First-principles data

Task: estimate the r2SCAN+rVV10 result for BeKCl3 (C2/m, No. 12).
Answer: atomic volume 23.4 Å3/atom

Task: estimate the DFT-r2SCAN result for ZrTaP3O12 (R3c, No. 161).
Answer: atomic volume 14.8 Å3/atom

Q: What does r2SCAN+rVV10 give for AuCs2Br7 (I4/mmm, No. 139)?
A: The atomic volume is 35.8 Å3/atom.

Task: estimate the r2SCAN+rVV10 result for BaNiGa (C2/m).
Answer: atomic volume 26.5 Å3/atom

Task: estimate the DFT-r2SCAN result for TcAgF6 (R-3, No. 148).
Answer: atomic volume 14.3 Å3/atom

Q: What does DFT-r2SCAN give for AuPd5Sc4 (C2/m, No. 12)?
A: The atomic volume is 17.4 Å3/atom.

Q: What does DFT-r2SCAN give for Pd9Y2La (P4/mmm, No. 123)?
A: The atomic volume is 17.6 Å3/atom.

Q: What does DFT-r2SCAN give for PtIr2Rh5 (I4/mmm, No. 139)?
A: The atomic volume is 14.0 Å3/atom.